* bismuth chromite (space group C2): PBE+U energy of formation -1.68 eV per atom